First-principles data

rVV10 predicts that CrRh₅ (Cmmm) (remark: doubtful: it includes the strain energy of another functional's geometry) has a formation energy of 0.0 eV atom⁻¹.

RPA@PBEsol predicts that TaAlCo₃Cu (R3m) (remark: doubtful: it includes the strain energy of another functional's geometry) has a formation energy of -0.1 eV atom⁻¹.

MACE-MPA-0 (machine-learned potential) predicts that TiV₂W (Immm) has a formation energy of 0.0 eV atom⁻¹.

PET-OMat-S (machine-learned potential) predicts that Ga4AlB3P8 (Pmm2) has a formation energy of -0.2 eV atom⁻¹.